DFT results

PBEsol predicts that AlCu (space group P4/mmm, no. 123) (+2.25% biaxial strain in the (001) plane) has a lowest optical phonon at the zone centre (negative if imaginary) of 234.4 cm⁻¹.
PBE predicts that wurtzite InN (space group P63mc) (-3% biaxial strain in the (10-10) plane, other dimensions held) has a lowest optical phonon at the zone centre (negative if imaginary) of 78.31 cm⁻¹.
PBEsol predicts that Pb2ZrSnO6 (space group Amm2) has a lowest optical phonon at the zone centre (negative if imaginary) of -63.79 cm⁻¹.
PBEsol predicts that TiMoN2 (space group P4/mmm) has a lowest optical phonon at the zone centre (negative if imaginary) of -222.3 cm⁻¹.
PBE predicts that SnSi₅C₆ (space group P3m1, no. 156) has a lowest optical phonon at the zone centre (negative if imaginary) of 90.19 cm⁻¹.
WC gives Na₂PO₈F (space group P3, no. 143) a lowest optical phonon at the zone centre (negative if imaginary) of -137.1 cm⁻¹.
PBEsol gives ordered Hf₀.₅Ti₀.₅N (space group P4/mmm, no. 123) (+2% biaxial strain in the (001) plane) a lowest optical phonon at the zone centre (negative if imaginary) of 197.0 cm⁻¹.
LDA predicts that cassiterite (SnO₂) (-1.6% biaxial strain in the (001) plane) has a lowest optical phonon at the zone centre (negative if imaginary) of 77.72 cm⁻¹.